According to PBEsol on rescaled r2SCAN geometries, an isolated [100] wire in vacuum, 0.48 nm in diameter, of RuAl (Pm-3m) (4 atoms per repeat, as Al2Ru2) (remark: not checked against measurements) has a per-atom excess energy E_exc vs. bulk (0 K) of 1.995 eV/atom and a (E − E_bulk)/A at 0 K (A the nominal surface area) of 2.88 J m-2.

At the RPBE on rescaled r2SCAN geometries level, an unsupported 1.34-nm-thick nanosheet with (010) faces, made of NiSi (Pnma) (8 atomic layers) (remark: not checked against measurements) shows a per-atom excess energy E_exc vs. bulk (0 K) of 0.188 eV/atom and a (E − E_bulk)/A at 0 K (A the nominal surface area) of 1.64 J m-2.

At the RPBE on rescaled r2SCAN geometries level, an unsupported 3.1-nm-thick nanosheet with (111) faces, made of Cu (Fm-3m) (15 atomic layers) (remark: not checked against measurements) shows a per-atom excess energy E_exc vs. bulk (0 K) of 0.053 eV/atom and a (E − E_bulk)/A at 0 K (A the nominal surface area) of 1.10 J m-2.

At the RPBE on rescaled r2SCAN geometries level, an unsupported 1.35-nm-thick nanosheet with (110) faces, made of Rh (Fm-3m) (10 atomic layers) (remark: not checked against measurements) shows a per-atom excess energy E_exc vs. bulk (0 K) of 0.278 eV/atom and a (E − E_bulk)/A at 0 K (A the nominal surface area) of 2.12 J m-2.